rhombohedral zinc indium gallium oxide ZnInGaO4 in R3m, Mg_Zn center, ordered model, neutral, 1e20 defects/cm³
functional: r²SCAN + T-matrix and Boltzmann transport
remark: this method missed its lab check; the real, disordered material conducts heat much less well
mean defect scattering rate of 1 THz phonons: 0.050 ns⁻¹
mean defect scattering rate of 1.5 THz phonons: 0.33 ns⁻¹